| Compound | Symmetry | Method | Result |
|---|---|---|---|
| ZnInAlTe2Se2 | P1 | r2SCAN+rVV10 | 11 component of the elastic stiffness tensor in Voigt notation 53.9 GPa; 12 component of the elastic stiffness tensor in Voigt notation 34.0 GPa; 13 component of the elastic stiffness tensor in Voigt notation 28.6 GPa; 22 component of the elastic stiffness tensor in Voigt notation 58.0 GPa; 23 component of the elastic stiffness tensor in Voigt notation 28.1 GPa; 33 component of the elastic stiffness tensor in Voigt notation 56.8 GPa |
| F5 Ni1 Zn1 | C2/c | r2SCAN+U | average spin moment per Ni atom including induced moments 1 Bohr magnetons |